{"compound": "SnAu4Pd", "space_group": "C2/m", "system": "+0.75% isotropic strain within the (010) plane", "method": "LDA", "calculated band gap Eg [eV]": 0.00}
{"compound": "In3AlAs4", "space_group": "Pmm2", "method": "r2SCAN", "V/N [Å³ per atom]": 26.9}